{"formula": "Ga₆Al₇Sb₁₃", "sg": "R3, rhombohedral", "case": "interstitial H atom", "xc": "the study of a defect (r2SCAN+rVV10, against HSE06's band edges)", "defect formation energy at mid-gap under the most favorable growth conditions [eV]": 1.63}
{"formula": "K₆Pd₃Br₄Cl₈", "sg": "Amm2, orthorhombic", "case": "S-on-Cl substitution", "xc": "the study of a defect (r2SCAN+rVV10, against HSE06's band edges)", "defect formation energy at mid-gap under the most favorable growth conditions [eV]": 2.37}
{"formula": "Ge₃TeSe₂", "sg": "Pnma, orthorhombic", "case": "interstitial H atom", "xc": "the study of a defect (r2SCAN+rVV10, against HSE06's band edges)", "defect formation energy at mid-gap under the most favorable growth conditions [eV]": 1.42}
{"formula": "ordered BeTe₀.₅Se₀.₅", "sg": "R3m, rhombohedral", "case": "interstitial H atom", "xc": "the study of a defect (r2SCAN, against HSE06's band edges)", "defect formation energy at mid-gap under the most favorable growth conditions [eV]": 1.51}
{"formula": "Be4AlC2N", "sg": "P3m1", "case": "interstitial H", "xc": "the study of a defect (r2SCAN+rVV10, against HSE06's band edges)", "defect formation energy at mid-gap under the most favorable growth conditions [eV]": 2.02}
{"formula": "LiBeSb", "sg": "P63mc", "case": "interstitial H", "xc": "the study of a defect (r2SCAN, against HSE06's band edges)", "defect formation energy at mid-gap under the most favorable growth conditions [eV]": 1.45}
{"formula": "PtGe2Te2I2Br2", "sg": "P-3m1", "case": "Cu on Ge's site", "xc": "the study of a defect (r2SCAN+rVV10, against HSE06's band edges)", "defect formation energy at mid-gap under the most favorable growth conditions [eV]": -0.79}
{"formula": "Cu₂MgSnTe₄", "sg": "I4̄2m, tetragonal", "case": "Ni-on-Cu substitution", "xc": "the study of a defect (r2SCAN+rVV10, against HSE06's band edges)", "defect formation energy at mid-gap under the most favorable growth conditions [eV]": 0.81}
{"formula": "ZnCrO4", "sg": "I-4", "case": "P on Cr's site", "xc": "the study of a defect (r2SCAN+rVV10, against HSE06's band edges, with one trapped carrier's self-interaction removed)", "defect formation energy at mid-gap under the most favorable growth conditions [eV]": 0.72, "acceptor-related photoluminescence band maximum ħω_max [eV]": 0.58}
{"formula": "LuOF (lutetium oxide fluoride)", "sg": "R3̄m, rhombohedral", "case": "interstitial Li atom", "xc": "the study of a defect (r2SCAN, against HSE06's band edges)", "defect formation energy at mid-gap under the most favorable growth conditions [eV]": -0.10, "lithium interstitial defect formation energy relative to the pure element, with the Fermi level at midgap [eV]": -0.48}
{"formula": "SnAs₂O₅", "sg": "Pbcn, orthorhombic", "case": "Ta-on-Sn substitution", "xc": "the study of a defect (r2SCAN, against HSE06's band edges)", "defect formation energy at mid-gap under the most favorable growth conditions [eV]": 0.45}
{"formula": "Ca₃MgSnTe₅", "sg": "P3m1, trigonal", "case": "interstitial H atom", "xc": "the study of a defect (r2SCAN+rVV10, against HSE06's band edges)", "defect formation energy at mid-gap under the most favorable growth conditions [eV]": 1.49}
{"formula": "ordered Hf₁.₅Zr₁.₅W₂N₃S₄Br₂F", "sg": "P3, trigonal", "case": "P-on-S substitution", "xc": "the study of a defect (r2SCAN+rVV10, against HSE06's band edges)", "defect formation energy at mid-gap under the most favorable growth conditions [eV]": 0.94}
{"formula": "PbSnP₄N₈", "sg": "Cm, monoclinic", "case": "Si-on-P substitution", "xc": "the study of a defect (r2SCAN+rVV10, against HSE06's band edges, with one trapped carrier's self-interaction removed)", "defect formation energy at mid-gap under the most favorable growth conditions [eV]": 0.85}
{"formula": "GaO (gallium(II) oxide)", "sg": "Pbca, orthorhombic", "case": "N-on-O substitution", "xc": "the study of a defect (r2SCAN, against HSE06's band edges, with one trapped carrier's self-interaction removed)", "defect formation energy at mid-gap under the most favorable growth conditions [eV]": 1.40}
{"formula": "MgZn2S3", "sg": "Cmc21", "case": "Cu on Zn's site", "xc": "the study of a defect (r2SCAN, against HSE06's band edges)", "defect formation energy at mid-gap under the most favorable growth conditions [eV]": 0.21}